{"compound": "tetragonal ordered LaNi2Sb0.5As1.5", "space_group": "P-4m2", "system": "Ga on the Sb site, 1 in 4", "method": "HSE", "remark": "doubtful: it includes the strain energy of another functional's geometry", "ΔE_sub [eV]": -0.24}
{"compound": "rhombohedral Sb4 Te3", "space_group": "R-3m", "system": "Al on the Sb site (6-fold site), 1 in 16", "method": "WC", "ΔE_sub [eV]": -0.58}
{"compound": "trigonal C3 Hf2 Nb1", "space_group": "P-3m1", "system": "Ti on the Hf site, 1 in 8", "method": "TM", "ΔE_sub [eV]": 0.47}
{"compound": "chalcopyrite AgGaSe2", "system": "Sn on the Ga site, 1 in 8", "method": "GGA-PBEsol", "ΔE_sub [eV]": 1.22}
{"compound": "tetragonal Sc1 Si4 Ti1 Zr4", "space_group": "P4/m", "system": "Ge on the Si site, 1 in 16", "method": "HSE", "ΔE_sub [eV]": 0.11}
{"compound": "cubic Ni7 Si1", "space_group": "Fm-3m", "system": "Al on the Si site, 1 in 4", "method": "GGA-PBEsol", "ΔE_sub [eV]": 0.28}
{"compound": "tetragonal Co8 Si1", "space_group": "I4/mmm", "system": "Fe on the Co site (next to 11 Co and 1 Si), 1 in 24", "method": "GGA-PBEsol", "ΔE_sub [eV]": 0.02}
{"compound": "monoclinic Ir4 Ni1", "space_group": "C2/m", "system": "Mn on the Ir site, 1 in 24", "method": "GGA-PBEsol", "ΔE_sub [eV]": -0.49}
{"compound": "CuAu-type CuInS2", "system": "Au on the In site, 1 in 8", "method": "optB88-vdW", "remark": "doubtful: it includes the strain energy of another functional's geometry", "ΔE_sub [eV]": 2.00}
{"compound": "monoclinic S5 Se5 Ta2 W3", "space_group": "Cm", "system": "Te on the Se site (site 1 of 5), 1 in 15", "method": "optB86b-vdW", "remark": "doubtful: it includes the strain energy of another functional's geometry", "ΔE_sub [eV]": 0.84}
{"compound": "YFeGe", "space_group": "I4/mmm", "system": "Zn substituting for Ge, 1 in 10", "method": "r²SCAN", "remark": "doubtful: it relaxed to a cell whose proportions differ from the given one's by over 8%", "ΔE_sub [eV]": 1.50}
{"compound": "wolframite-type MgMoO4", "system": "Pd on the Mo site, 1 in 4", "method": "r²SCAN", "ΔE_sub [eV]": 9.44}